Q: What does DFT-r2SCAN give for monoclinic La2Co2Zn2C in #12?
A: The main component Vzz of the EFG tensor at C is -2.77 ×10²¹ V/m² and the η of the EFG at C is 0.24.